Calculated properties

Formula	Case	Theory	Remark	Shortest bond length Co-Co [Å]	Longest bond length Co-Co [Å]	Bond length Co-O (to the adsorbate) [Å]
adsorbate-free Co(0001)	surface Co atom (bonded to 9 Co, and to O of the adsorbate; 0.1 Å above the adsorbate-free surface's top heavy atom) beside intact adsorbed H2O2, coverage 1.19 per nm²	r2SCAN+rVV10	at best metastable, as a reacted form is lower	2.47	2.49	2.11